Computed values

Calculations on K4Mn2SiAs4 (I-42m) with r²SCAN+rVV10 yield a ρ_calc of 3.38 g/cm3, an energy relative to the most stable decomposition products of 84 meV atom⁻¹ and a cohesive energy of 3.07 eV per atom.
With r2SCAN meta-GGA, we obtain for PuCm2O5 (R-3m) a ρ_calc of 11.89 g/cm3, an energy relative to the most stable decomposition products of 7 meV atom⁻¹ and a cohesive energy of 6.65 eV per atom.